| compound | system | functional | remark | gas insertion energy E_ins (w.r.t. the free gas, negative for binding) [eV] |
|---|---|---|---|---|
| SiO2 in a low-density amorphous state | one HF molecule, site of lowest insertion energy in one supercell, nearest atom of the unperturbed glass 2.7 Å from its center, tightest contact H–O 1.76 Å | PBE0-D3(BJ) on r²SCAN+rVV10 geometries | not checked against measurements; the glass is a bond-switching model | -0.38 |